Relaxed structures from a DFT study of Mg on In's site next to interstitial H in InP (F-43m)

They can include metastable forms, forms that only their symmetry keeps from distorting, and reference structures, such as a clean host or a free molecule. Many lattices were held, and may come from another functional. Learned potentials proposed many of the starting structures, and made any amorphous part.

A supercell with the defect (1 H, 107 In, 1 Mg and 108 P atoms), relaxed in r2SCAN:
217
Lattice="0 0 17.7201 0 17.7203 0 -17.7203 0 0" pbc="T T T"
In -11.813 0.002 0.015
In -5.901 0.001 0.002
In -0.007 0.001 0.003
In -14.772 2.977 0.021
In -8.858 2.957 0.002
In -2.954 2.956 0.003
In -11.813 5.911 0.001
In -5.904 5.907 0.003
In -0.004 5.905 0.002
In -14.767 8.853 0.005
In -8.859 8.861 0.001
In -2.956 8.859 0.002
In -11.817 11.806 0.004
In -5.905 11.812 0
In -14.764 14.768 0.005
In -8.84 14.762 0.02
In -2.96 14.764 0.003
P -16.245 1.477 1.478
P -10.332 1.48 1.481
P -4.429 1.48 1.478
P -13.284 4.441 1.487
P -7.381 4.431 1.479
P -1.478 4.431 1.479
P -16.248 7.381 1.48
P -10.335 7.384 1.478
P -4.43 7.383 1.479
P -13.293 10.332 1.48
P -7.382 10.337 1.478
P -1.477 10.336 1.476
P -16.245 13.289 1.475
P -10.338 13.287 1.477
P -4.433 13.287 1.48
P -13.291 16.243 1.482
P -7.375 16.25 1.485
P -1.48 16.242 1.48
In -14.77 -0.001 2.959
In -8.859 0.001 2.959
In -2.955 0.003 2.955
In -11.811 2.954 2.956
In -5.905 2.955 2.955
In -0.004 2.956 2.955
In -14.77 5.91 2.956
In -8.857 5.907 2.956
In -2.954 5.908 2.955
In -11.813 8.861 2.956
In -5.904 8.859 2.956
In -0.003 8.862 2.956
In -14.769 11.812 2.954
In -8.861 11.812 2.955
In -2.952 11.811 2.953
In -11.812 14.764 2.956
In -5.905 14.765 2.955
In 0 14.763 2.955
P -13.29 1.479 4.428
P -7.382 1.479 4.431
P -1.479 1.48 4.429
P -16.245 4.432 4.429
P -10.335 4.431 4.431
P -4.43 4.431 4.43
P -13.288 7.38 4.427
P -7.381 7.383 4.431
P -1.478 7.383 4.431
P -16.247 10.338 4.43
P -10.334 10.335 4.428
P -4.429 10.337 4.431
P -13.292 13.288 4.429
P -7.38 13.287 4.427
P -1.478 13.287 4.43
P -16.245 16.24 4.431
P -10.336 16.243 4.428
P -4.434 16.245 4.426
In -5.905 0.003 5.905
In 0 0.003 5.902
In -14.77 2.955 5.904
In -8.857 2.956 5.906
In -2.954 2.955 5.906
In -11.811 5.908 5.907
In -5.905 5.908 5.906
In -0.004 5.906 5.907
In -14.77 8.853 5.896
In -8.858 8.86 5.904
In -2.953 8.86 5.907
In -17.716 11.819 5.913
In -11.81 11.813 5.903
In -5.907 11.811 5.908
In -14.773 14.759 5.91
In -8.857 14.764 5.9
In -2.963 14.765 5.898
In -11.816 17.718 5.903
P -16.244 1.482 7.377
P -10.338 1.477 7.381
P -4.431 1.48 7.381
P -13.292 4.433 7.378
P -7.382 4.431 7.382
P -1.478 4.428 7.382
P -16.245 7.382 7.383
P -10.333 7.382 7.382
P -4.43 7.383 7.382
P -13.282 10.317 7.363
P -7.385 10.336 7.383
P -1.478 10.338 7.383
P -16.245 13.289 7.397
P -10.331 13.291 7.375
P -4.43 13.287 7.382
P -13.291 16.242 7.374
P -7.381 16.242 7.38
P -1.497 16.253 7.363
In -14.734 11.8 8.847
In -11.83 14.749 8.849
In -0.016 14.801 8.844
In -14.785 17.702 8.847
In -8.857 0.001 8.854
In -2.959 0.003 8.86
In -11.818 2.959 8.853
In -5.905 2.956 8.856
In -0.002 2.951 8.858
In -14.768 5.906 8.86
In -8.859 5.905 8.856
In -2.954 5.906 8.856
In -11.811 8.856 8.859
In -5.904 8.862 8.857
In 0.001 8.864 8.861
In -8.865 11.813 8.858
In -2.948 11.819 8.864
In -5.905 14.763 8.86
P -13.305 1.478 10.32
P -7.382 1.477 10.336
P -1.484 1.481 10.336
P -16.245 4.427 10.336
P -10.338 4.431 10.334
P -4.431 4.432 10.335
P -13.292 7.383 10.335
P -7.381 7.381 10.333
P -1.477 7.382 10.335
P -16.246 10.347 10.335
P -10.33 10.327 10.336
P -4.43 10.338 10.333
P -13.278 13.282 10.329
P -7.385 13.288 10.336
P -1.463 13.289 10.336
P -10.333 16.229 10.322
P -4.429 16.24 10.335
P -16.252 16.254 10.328
Mg -15.094 14.439 11.487
In -5.902 -0.001 11.811
In -11.74 0.075 11.755
In -14.766 2.955 11.814
In -8.84 2.977 11.809
In -2.957 2.955 11.811
In -11.814 5.909 11.811
In -5.904 5.91 11.811
In 0 5.906 11.812
In -14.774 8.863 11.806
In -8.855 8.853 11.813
In -2.964 8.853 11.81
In -11.828 11.8 11.793
In -5.906 11.812 11.811
In -0.013 11.799 11.846
In -8.855 14.767 11.816
In -2.95 14.758 11.807
In -0.013 17.702 11.795
H -13.911 15.634 12.67
P -16.26 1.479 13.275
P -10.307 1.507 13.3
P -4.432 1.479 13.29
P -13.291 4.432 13.29
P -7.373 4.441 13.296
P -1.482 4.433 13.288
P -16.245 7.383 13.288
P -10.337 7.381 13.289
P -4.433 7.38 13.292
P -13.292 10.331 13.289
P -7.38 10.332 13.288
P -1.497 10.317 13.298
P -16.251 13.282 13.302
P -10.334 13.274 13.276
P -4.431 13.288 13.289
P -7.378 16.243 13.29
P -1.486 16.242 13.289
P -13.093 16.442 13.488
In -8.846 0.002 14.767
In -14.825 0.075 14.841
In -11.81 2.969 14.771
In -5.904 2.954 14.769
In -0.007 2.959 14.762
In -14.77 5.909 14.766
In -8.86 5.911 14.767
In -2.954 5.908 14.769
In -11.817 8.856 14.764
In -5.904 8.861 14.768
In -0.002 8.856 14.769
In -14.788 11.8 14.752
In -8.856 11.806 14.763
In -2.957 11.813 14.77
In -11.74 14.706 14.84
In -0.011 14.749 14.75
In -5.904 14.764 14.768
In -2.958 17.718 14.764
P -7.379 1.48 16.248
P -1.479 1.478 16.242
P -16.247 4.431 16.242
P -10.332 4.437 16.248
P -4.429 4.431 16.245
P -13.291 7.381 16.244
P -7.382 7.384 16.245
P -1.479 7.382 16.247
P -10.338 10.335 16.242
P -4.432 10.335 16.246
P -13.305 13.274 16.246
P -7.383 13.287 16.242
P -1.485 13.291 16.249
P -16.259 16.23 16.247
P -4.432 16.243 16.244
P -13.281 1.507 16.273
P -16.244 10.327 16.251
P -10.309 16.253 16.272
In -0.002 11.813 17.716
